Simulation summary

C14H9I in Pnma, at 6 GPa by rVV10 → calculated band gap 1.94 eV
Pb₃CdS₄ in Amm2 by rev-vdW-DF2 → energy of formation -0.58 eV/atom
MnRh2Sb in I4/mmm by GGA-PBEsol → elastic constant C12 145.1 GPa, elastic constant C13 170.4 GPa, elastic constant C33 290.1 GPa, elastic constant C44 84.50 GPa, largest spin moment on one atom 3.582 μB, magnetocrystalline anisotropy per volume (positive for an easy axis) -1.635 MJ/m³
Pd3TeSe5 in R3 by r²SCAN+D3(BJ) → density of states within about 0.2 eV of the Fermi level 0.401 states/eV per atom
SrCaIrGaO₆ in Cm by GGA-PBEsol → largest spin moment on one atom 0.895 μB
Hf₃TiP₄ in P3m1 by BEEF-vdW → volume 17.4 Å³/atom
C₁₆H₁₁IO in P1, under 1 GPa by r²SCAN+D3(BJ) → volume 10.0 Å³/atom
HfZrIr₂Co₂In₂ in P4̄m2, (001) biaxial strain, ε = -2.4% by SevenNet-0 (machine-learned potential) → energy relative to the unstrained cell 2.703 meV/atom, mean in-plane stress, positive in tension -1.182 GPa
WTa2Co in R-3m by EAM (force field) (remark: without LO-TO splitting) → top optical phonon 235 cm-1
NbO₂ in C2/m by EV93 → density of states within about 0.4 eV of the Fermi level 0.279 states/eV per atom
ZrPd₇ in Fm3̄m, under 3 GPa by GFN1-xTB (tight binding) → volume 16.3 Å³/atom
Zn₇CuO₈ in P4/mmm, (110) biaxial strain, ε = -2% by HSE (remark: doubtful) → calculated band gap 1.10 eV
Pt₂In₃ in P3̄m1, -3% [112̄0] uniaxial strain by SCAN → density of states within about 0.2 eV of the Fermi level 0.203 states/eV per atom
InBPSb in Pmmm by HSE → calculated band gap 0.00 eV
SrAg₆As₂ in P4/mmm, under 3 GPa by r²SCAN → lattice constant a 4.188 Å, lattice constant c 9.930 Å, density 8.434 g/cm³, mean distance to the nearest neighbour 2.780 Å, shortest distance from As to its first shell of neighbours 2.661 Å, longest distance from As to its first shell of neighbours 2.675 Å
Nd₂FeCoO₆ in P4/mmm, under 15 GPa by GGA-PBEsol → change in volume -6.468 %
K₂Li₂CuPdS₄ in Cm by MACE-MPA-0 (machine-learned potential) (remark: without LO-TO splitting) → top optical phonon 362 cm-1
W₂RuCo₅ in Amm2, +3% [010] uniaxial strain by GGA-PBEsol → density of states within about 0.2 eV of the Fermi level 0.915 states/eV per atom, energy relative to the unstrained cell 12.72 meV/atom, uniaxial stress, positive in tension 11.04 GPa
BaAgGa₆ in P4/mmm by GGA-PBEsol → volume 20.5 Å³/atom
FeIrPt₆ in I4/mmm, (001) biaxial strain, ε = +2% by r²SCAN → volume 15.1 Å³/atom
Ag₂Al₂STe₃ in P1, P1-type order, 50% pairs of dissimilar atoms by GGA-PBEsol → volume 27.3 Å³/atom
InMnGe in P4/nmm by LDA (remark: doubtful: it includes the strain energy of another functional's geometry) → energy of formation 0.06 eV/atom
Sn₃CdS₄ in Pm3̄m, (001) biaxial strain, ε = -2.4% by GGA-PBEsol → volume 21.6 Å³/atom
IrCo₂PdGa₄ in C2 by HSE (remark: doubtful: it includes the strain energy of another functional's geometry) → energy of formation -0.51 eV/atom
Pd₄Cd₃Al in I4/mmm by N12 (remark: doubtful: it relaxed to a cell whose proportions differ from the given one's by over 8%) → volume 16.3 Å³/atom
C₂H₄As₄ in Cc by HSE06+D3(BJ) → mean electron mass 0.68 m_e
EuFCl in P4/nmm, +1% [001] uniaxial strain by GGA-PBEsol → mean electron mass 0.99 m_e
NiAgCu6 in Pmm2, -1% biaxial strain in the (010) plane by r²SCAN+SOC → density of states within about 0.2 eV of the Fermi level 0.390 states/eV per atom
BaAuSeF in P4/nmm by HSE → calculated band gap 1.45 eV
CdHfF₆ in P3̄ by SCAN0 → calculated band gap 6.97 eV
Pd₅Cu₃ in P6₃/mcm by PBEsol+SOC → density of states within about 0.4 eV of the Fermi level 1.175 states/eV per atom
CdPtSn in F4̄3m by GGA-PBEsol → energy of formation -0.41 eV/atom